First-principles data

Q: What does DFT-PBEsol give for BaBiCuTe$_3$ (Cmcm) (using the BaYCuTe$_3$ cell parameters)?
A: The median optical transition energy E$_{med}$ is 2.793 eV.

Task: estimate the DFT-r2SCAN result for Mg$_4$S$_2$SeTe (P3m1).
Answer: reciprocal of the direction-averaged inverse hole effective mass 0.517 m_0